* tetragonal ordered In₀.₈Ga₀.₂N (space group I4̄, #82), +2.4% biaxial strain in the (001) plane, other dimensions held: r2SCAN+D4 energy difference ΔE with respect to the unstrained lattice 16.21 meV/atom, mean biaxial stress (tension positive) 7.045 GPa
* α-tantalum hemicarbide (space group P3̄m1, #164), -4.5% biaxial strain in the (10-10) plane, other dimensions held: MACE-MPA-0 (machine-learned potential) energy difference ΔE with respect to the unstrained lattice 149.4 meV/atom, mean biaxial stress (tension positive) -43.48 GPa
* PdNi2InSb (space group P3m1), +1% biaxial strain in the (0001) plane: MACE-MPA-0 (machine-learned potential) energy difference ΔE with respect to the unstrained lattice 2.504 meV/atom, mean biaxial stress (tension positive) 2.342 GPa
* cubic FeZn₆ (space group Fm3̄m, #225), +3% biaxial strain in the (111) plane: DFT-LDA energy difference ΔE with respect to the unstrained lattice 17.74 meV/atom, mean biaxial stress (tension positive) 6.655 GPa
* cubic Cs₂RbAsF₆ (space group Fm3̄m, #225), +2.4% biaxial strain in the (110) plane: MACE-MPA-0 (machine-learned potential) energy difference ΔE with respect to the unstrained lattice 3.290 meV/atom, mean biaxial stress (tension positive) 0.910 GPa
* orthorhombic SrCu₂O₃ (space group Pmmn, #59), -2% uniaxial strain along [001]: PET-OMat-S (machine-learned potential) energy difference ΔE with respect to the unstrained lattice 1.680 meV/atom, stress along the uniaxial loading direction (positive for tension) -1.957 GPa
* orthorhombic Fe₅RuPd₄ (space group Cmmm, #65), -3% biaxial strain in the (100) plane: DFT (PBEsol) (remark: doubtful) energy difference ΔE with respect to the unstrained lattice 21.53 meV/atom
* CsRbV2N4 (space group F-43m), -3.6% biaxial strain in the (001) plane: MS-PBEl energy difference ΔE with respect to the unstrained lattice 18.99 meV/atom, mean biaxial stress (tension positive) -4.413 GPa
* monoclinic TaNb₂Ni₂Al₇ (space group Cm, #8), +1.5% uniaxial strain along [010]: PET-OMat-S (machine-learned potential) energy difference ΔE with respect to the unstrained lattice 2.775 meV/atom, stress along the uniaxial loading direction (positive for tension) 3.696 GPa
* tetragonal Ca₂MoSeO₈ (space group I4̄, #82), +5.4% shear strain between [110] and [001]: PET-MAD-S 1.6 (machine-learned potential) energy difference ΔE with respect to the unstrained lattice 4.455 meV/atom, τ_shear 2.059 GPa
* triclinic C₃H₃N₇O₃ (space group P1̄, #2), +1.6% biaxial strain in the (100) plane: PET-MAD-S 1.6+D3(BJ) (machine-learned potential) energy difference ΔE with respect to the unstrained lattice 0.409 meV/atom, mean biaxial stress (tension positive) 0.355 GPa
* tetragonal Ni₂AuZn (space group I4/mmm, #139), -0.75% biaxial strain in the (001) plane: PET-OMat-S (machine-learned potential) energy difference ΔE with respect to the unstrained lattice 0.505 meV/atom, mean biaxial stress (tension positive) -0.799 GPa